At the r2SCAN+rVV10 level, Zr4GaP (P4/mcc, no. 124) shows a density of 6.72 g/cm³, an energy above competing phases of 26 meV/atom, a cohesive energy of 5.97 eV/atom and a states at Fermi level of 0.53 per eV per atom.
At the r2SCAN+rVV10 level, Pd3S8 (R-3, no. 148) shows a density of 4.82 g/cm³, an energy above competing phases of 34 meV/atom, a cohesive energy of 3.70 eV/atom and a states at Fermi level of 0.39 per eV per atom.
At the r2SCAN+rVV10 level, Y5Fe2Te2 (Cmcm, no. 63) shows a density of 5.91 g/cm³, an energy above competing phases of 22 meV/atom, a cohesive energy of 4.77 eV/atom and a states at Fermi level of 0.40 per eV per atom.
According to r2SCAN+rVV10, Ba2Nb5O9 (P4/mmm) has a density of 6.91 g/cm³, an energy above competing phases of -10 meV/atom, a cohesive energy of 6.88 eV/atom and a states at Fermi level of 0.14 per eV per atom.
At the DFT (r2SCAN) level, Rh2Zn2B (Cmcm, no. 63) shows a density of 9.35 g/cm³, an energy above competing phases of -6 meV/atom, a cohesive energy of 4.45 eV/atom and a states at Fermi level of 0.29 per eV per atom.
According to revTPSS, FeIr5 (Cmmm, no. 65) has a density of 20.69 g/cm³ and a states at Fermi level of 0.82 per eV per atom.
At the DFT (r2SCAN) level, BaCo2Ge2 (I4/mmm) shows a density of 6.59 g/cm³, an energy above competing phases of 53 meV/atom, a cohesive energy of 4.18 eV/atom and a states at Fermi level of 0.29 per eV per atom.
At the DFT (r2SCAN) level, Cr3Rh7 (C2/m) shows a density of 10.72 g/cm³, an energy above competing phases of 11 meV/atom, a cohesive energy of 5.00 eV/atom and a states at Fermi level of 0.90 per eV per atom.
At the r2SCAN+rVV10 level, BaDyCuTe3 (Cmcm, no. 63) shows a density of 6.69 g/cm³ and an energy above competing phases of -35 meV/atom.
According to r2SCAN+rVV10, CuMg2InSe4 (I-42m, no. 121) has a density of 4.49 g/cm³, an energy above competing phases of 31 meV/atom and a cohesive energy of 3.63 eV/atom.
At the DFT (r2SCAN) level, Sr24Hf6O35S (P1, no. 1) shows a density of 5.94 g/cm³, an energy above competing phases of 92 meV/atom and a cohesive energy of 5.96 eV/atom.
According to r2SCAN+rVV10, Ag8Hg3Ge4OsTe8S8 (C2, no. 5) has a density of 6.36 g/cm³, an energy above competing phases of 131 meV/atom, a cohesive energy of 3.13 eV/atom and a states at Fermi level of 0.18 per eV per atom.
According to r2SCAN+rVV10, MgGa2SnAs4 (I-42m, no. 121) has a density of 4.87 g/cm³, an energy above competing phases of 24 meV/atom and a cohesive energy of 3.35 eV/atom.
At the DFT (r2SCAN) level, Y4Pt3 (R-3) shows a density of 9.55 g/cm³, an energy above competing phases of 33 meV/atom, a cohesive energy of 5.96 eV/atom and a states at Fermi level of 0.61 per eV per atom.
At the DFT (r2SCAN) level, Ni4Ga3Si (Im-3m, no. 229) shows a density of 8.43 g/cm³, an energy above competing phases of 118 meV/atom, a cohesive energy of 4.32 eV/atom and a states at Fermi level of 0.34 per eV per atom.
At the DFT (r2SCAN) level, La2Co2Ag (Cmmm, no. 65) shows a density of 7.36 g/cm³, an energy above competing phases of 49 meV/atom, a cohesive energy of 4.12 eV/atom and a states at Fermi level of 0.54 per eV per atom.
According to DFT (r2SCAN), Fe4Al3Si (P4/mmm) (no spin) has a density of 6.20 g/cm³, a cohesive energy of 4.42 eV/atom and a states at Fermi level of 1.104 per eV per atom.
At the DFT (r2SCAN) level, SrSc15Ge32 (Cm, no. 8) shows a density of 5.67 g/cm³, an energy above competing phases of 60 meV/atom, a cohesive energy of 4.42 eV/atom and a states at Fermi level of 0.43 per eV per atom.
According to DFT (r2SCAN), VNi4Ge (C2/m, no. 12) has a density of 8.83 g/cm³, an energy above competing phases of 38 meV/atom, a cohesive energy of 4.76 eV/atom and a states at Fermi level of 0.61 per eV per atom.
According to r2SCAN+rVV10, 2H-lanthanum dibromide has a density of 4.93 g/cm³, an energy above competing phases of 19 meV/atom and a cohesive energy of 4.46 eV/atom.
According to DFT (r2SCAN), SrCaSi (Pnma, no. 62) has a density of 2.85 g/cm³, an energy above competing phases of -20 meV/atom and a cohesive energy of 3.40 eV/atom.
At the DFT (r2SCAN) level, Sr3Au2Zn3 (Cmcm, no. 63) shows a density of 6.64 g/cm³, an energy above competing phases of 22 meV/atom, a cohesive energy of 2.59 eV/atom and a states at Fermi level of 0.62 per eV per atom.
According to DFT (r2SCAN), Ti6O7 (P-1, no. 2) has a density of 5.12 g/cm³, an energy above competing phases of 102 meV/atom, a cohesive energy of 6.53 eV/atom and a states at Fermi level of 0.24 per eV per atom.
At the DFT (r2SCAN) level, CsPd2Sn (Pmmn, no. 59) shows a density of 6.46 g/cm³, an energy above competing phases of 14 meV/atom, a cohesive energy of 3.44 eV/atom and a states at Fermi level of 0.43 per eV per atom.
At the DFT (r2SCAN) level, Tb3B2N4 (Immm) shows a density of 8.49 g/cm³, an energy above competing phases of 13 meV/atom and a states at Fermi level of 0.09 per eV per atom.
According to r2SCAN+rVV10, SbPS4 (antimony thiophosphate) (P-1, no. 2) has a density of 3.03 g/cm³, an energy above competing phases of -63 meV/atom and a cohesive energy of 3.43 eV/atom.
At the r2SCAN+rVV10 level, MgIn2S4 (magnesium indium sulfide) (P4122, no. 91) shows a density of 4.12 g/cm³, an energy above competing phases of -6 meV/atom and a cohesive energy of 3.83 eV/atom. As measured, MgIn2S4 (spinel, Fd-3m) has a density of 4.132 g/cm³ (X-ray density).
At the r2SCAN+U level, HfTi2O6 (C2/m, no. 12) shows a density of 5.93 g/cm³ and an energy above competing phases of 64 meV/atom.
According to DFT (r2SCAN), Ta (tantalum) (Im-3m, no. 229) has a density of 16.65 g/cm³, an energy above competing phases of 9 meV/atom, a cohesive energy of 7.96 eV/atom and a states at Fermi level of 1.23 per eV per atom. In the lab, it shows a density of 16.4 g/cm³ (cubic) and a cohesive energy of 186.9 kcal/mol (heat of atomization).
According to r2SCAN+U, La11V4O26 (P-1, no. 2) has a density of 5.43 g/cm³, an energy above competing phases of -3 meV/atom and a states at Fermi level of 0.22 per eV per atom.
According to DFT (r2SCAN), SbB3O6 (C2, no. 5) has a density of 3.76 g/cm³, an energy above competing phases of -23 meV/atom and a cohesive energy of 6.06 eV/atom.
At the DFT (r2SCAN) level, TlGa15Mo8O48 (Fmm2, no. 42) shows a density of 6.12 g/cm³, an energy above competing phases of 84 meV/atom and a cohesive energy of 5.09 eV/atom.